tetragonal Sr4Mg3 (I4/mmm) by DFT (r2SCAN) => imaginary part of the dielectric constant due to interband transitions at 0.5 eV 73, imaginary part of the dielectric constant due to interband transitions at 0.75 eV 38, imaginary part of the dielectric constant due to interband transitions at 1 eV 22, imaginary part of the dielectric constant due to interband transitions at 1.25 eV 21, imaginary part of the dielectric constant due to interband transitions at 1.5 eV 12, imaginary part of the dielectric constant due to interband transitions at 2 eV 7.7
triclinic C14H10N2O2 (P-1) by r²SCAN+rVV10 => number of electrons in occupied 2p states per C atom 2.7, mean energy of the filled carbon 2p states measured from the valence band edge -4.64 eV, number of electrons in occupied 1s states per H atom 0.7, mean energy of the filled hydrogen 1s states measured from the valence band edge -5.52 eV, number of electrons in occupied 2p states per O atom 4.4, mean energy of the filled oxygen 2p states measured from the valence band edge -3.90 eV
monoclinic Zn(HSeO3)2·2H2O (P2_1/c) by r²SCAN+rVV10 => ΔEf -1.07 eV per atom [experiment: Zn(HSeO3)2(H2O)2 (phase not stated): formation enthalpy -1775.3 kJ/mol (single crystal, 298.15 K, solution calorimetry)]
LaYIr2Ga4 (Amm2) by DFT (r2SCAN) => optical absorption per unit volume of a small spherical particle in water between 400 and 700 nm 16 μm²/μm³, optical absorption per unit volume of a small spherical particle in water between 700 and 1350 nm 5.6 μm²/μm³
orthorhombic CuMgPtO4 (Imma) by hybrid DFT (HSE06) => highest Cu on-site moment magnitude within atom-centered spheres 0.74 Bohr magnetons, highest O on-site moment magnitude within atom-centered spheres 0.13 Bohr magnetons
monoclinic CoNSe (C2/m) by r²SCAN+rVV10 => average atomic basin volume of cobalt from Bader analysis 12.2 Å³, average atomic basin volume of nitrogen from Bader analysis 17.6 Å³, average atomic basin volume of selenium from Bader analysis 28.8 Å³
monoclinic Eu3Ga4Ge6 (C2/m) by DFT (r2SCAN) => ΔEf -0.51 eV per atom
monoclinic Mg3Cu4Al7 (C2/m) by DFT (r2SCAN) => 46 component of the elastic stiffness tensor in Voigt notation 4.2 GPa
monoclinic In2Ti2O7 (C2/m) by r²SCAN + SOC => band gap Eg including spin-orbit coupling (r2SCAN) 3.80 eV
monoclinic Sr3Pt3Si (C2/m) by DFT (r2SCAN) => electric field gradient Vzz at Si 2.51 ×10²¹ V/m², η of the EFG at Si 0.63
monoclinic ScAgGa (C2/m) by DFT (r2SCAN) => average atomic basin volume of scandium from Bader analysis 12.2 Å³, average atomic basin volume of silver from Bader analysis 23.2 Å³, average atomic basin volume of gallium from Bader analysis 20.4 Å³
NaMgF3 (Cmcm) by DFT (r2SCAN) => number of electrons in occupied 2p states per F atom 5.8, mean energy of the filled fluorine 2p states measured from the valence band edge -1.23 eV